Computed values

Crystal	Theory	Remark	Result
crystalline MoVN2 on amorphous Al2O3	r2SCAN with HSE06 band edges	a learned potential made the glass; doubtful	p-type Schottky barrier height 4.559 eV
a-HfO2 covered by InW	r²SCAN	a learned potential made the glass	vacuum work function of the separated metal slab 4.213 eV; ideal work of separation with unrelaxed surfaces 0.722 J/m^2
Zr2Pd contact to BP(001)	r2SCAN with HSE06 band edges	this method failed its lab check	n-type Schottky barrier height 0.86 eV; p-type Schottky barrier height 1.08 eV
V2Ga5 contact to Ge(001)	r²SCAN	-	γ_int 0.98 J/m^2